First-principles data

Task: estimate the HSE06 result for Cd₄HgSTe₄ (112̄0) [R3m, no. 160] (slab thickness = 9.0 Å).
Answer: surface energy 0.18 J/m²

Task: estimate the vdW-DF2 result for niobium (111) [Fd3̄m, no. 227] (slab thickness = 6.6 Å) (remark: doubtful: it includes the strain energy of another functional's geometry).
Answer: surface energy 2.03 J/m²
As measured, Nb (Im-3m) has a mean surface energy of 2.1 J/m² (high temperature, printed temperature unit doubtful).

Task: estimate the PET-OMAD-S (machine-learned potential) result for Ca₂Sr₅ (001) [C2/m, no. 12] (slab thickness = 9.1 Å).
Answer: surface energy 0.41 J/m²

Q: What does r²SCAN+SOC give for Mg₂SSe₄Zn₃ (112̄0) [R3m, no. 160] (slab thickness = 4.0 Å) (remark: doubtful: it includes the strain energy of another functional's geometry)?
A: The surface energy is 0.37 J/m².